Crystal	Space group	Case	Theory	Remark	Result
ZrTiNbN3	I4mm	(110) surface, 8.8 Å film	GGA-PBEsol	-	E_surf 1.40 J m⁻²
Sr2CaIr	Pnma	(010) surface, 9.7 Å film	vdW-DF3-opt1	doubtful: the k-mesh, or the interpolation on it, may be too coarse	work function Φ 2.74 eV
Nb₆NiCu intermetallic	I4/mmm	(100)-oriented surface, film thickness 6.9 Å	r2SCAN+rVV10	-	E_surf 2.52 J m⁻²
Cu₂ZnSiS₂Se₂	C2	Cl_S center, with 10% chlorine	HSE	-	computed E_gap (HOMO-LUMO) 0.000 eV